At the DD-PBE0 on HSE06 geometries level, N substituting for O neighboring Cu at an interstitial site (N_O–Cu_i) in alpha-quartz silicon dioxide (P3_221) (charge +1, spin 1/2, about C1 symmetry, nucleus: O with 2 Si at 1.61 to 1.63 Å, 2.82 Å from the atom with the most spin) shows an isotropic part of the ¹⁷O hyperfine tensor of -2.67 MHz, an anisotropic part b of the ¹⁷O hyperfine interaction (A∥ = a_iso + 2b) of -1.42 MHz, a quadrupolar coupling constant χ of oxygen-17 of -5.51 MHz and a Voronoi atomic spin population ρ of 0.006 electrons.
At the PBEsol on HSE06 geometries level, Cu at an interstitial site (Cu_i) in m-hafnium dioxide (charge +2, spin 1/2, about Ci symmetry, nucleus: O with 1 Cu at 1.90 Å and 3 Hf at 2.14 to 2.20 Å, 1.9 Å from the atom with the most spin, mean of 2 alike) shows an isotropic part of the ¹⁷O hyperfine tensor of -26.0 MHz, an anisotropic part b of the ¹⁷O hyperfine interaction (A∥ = a_iso + 2b) of -18.8 MHz, a quadrupolar coupling constant χ of oxygen-17 of -3.70 MHz and a Voronoi atomic spin population ρ of 0.112 electrons.